Simulation summary

compound, space group, case, functional, result
Mo2CaGe2C, #123, -, BEEF-vdW, DOS within ~0.4 eV of EF 0.495 states/eV per atom
RuMo3, #223, "Cu replacing Ru (CuRu), substitution level 1/8", HSE06, DOS within ~0.4 eV of EF 0.815 states/eV per atom
Ge10Si5C, #6, "neutral Ge monovacancy (VGe) (site 6 of 10), 64 atoms/cell", GFN1-xTB (tight binding), DOS within ~0.4 eV of EF 0.191 states/eV per atom
Sn2TaZrSe8, #10, "neutral Se monovacancy (VSe) (next to 2 Sn and 1 Ta), 36 atoms/cell", rVV10, DOS within ~0.4 eV of EF 0.264 states/eV per atom
V3Sc2O8, #12, -, TM, DOS within ~0.4 eV of EF 0.295 states/eV per atom; spin polarisation in the vicinity of the Fermi level 89.43 %; highest spin moment of any atom 1.592 Bohr magnetons
In4AsSb3, P-1, -, GAM, DOS within ~0.4 eV of EF 0.571 states/eV per atom
Sc2Ag3, I4/mmm, -, SG4, DOS within ~0.4 eV of EF 0.698 states/eV per atom
Sc5PSe4, #87, "Cl replacing Se (ClSe), substitution level 1/12", LDA, DOS within ~0.4 eV of EF 0.526 states/eV per atom
PbSrH6, #148, -, r2SCAN, DOS within ~0.4 eV of EF 0.103 states/eV per atom
O3-lithium titanium disulfide, -, "neutral Ti monovacancy (VTi), 52 atoms/cell", r2SCAN+rVV10, DOS within ~0.4 eV of EF 0.433 states/eV per atom
GaZn2Pd4Mg, #123, "neutral Zn monovacancy (VZn) (next to 4 Ga and 8 Pd), 32 atoms/cell", MGGAC, DOS within ~0.4 eV of EF 0.282 states/eV per atom
Al2CuCo, #225, -, LDA, DOS within ~0.4 eV of EF 0.506 states/eV per atom